Calculated properties

HSE06 predicts that trigonal InPbGaF₆ [P312] (remark: doubtful: it includes the strain energy of another functional's geometry) has a formation energy of -2.4 eV/atom.

In experiments on Ni2Ge (Pnma), the formation enthalpy is -111 kJ/mol. MS1 predicts that tetragonal Ni₂Ge [P4/nmm] (remark: doubtful: it includes the strain energy of another functional's geometry) has a formation energy of -0.3 eV/atom.

PBEsol gives monoclinic Sr₂LuNbO₆ [C2/m] a formation energy of -3.2 eV/atom.

MACE-MPA-0 (machine-learned potential) predicts that monoclinic SnTiSSe₃ [Pm] (remark: doubtful: it includes the strain energy of another functional's geometry) has a formation energy of -0.7 eV/atom.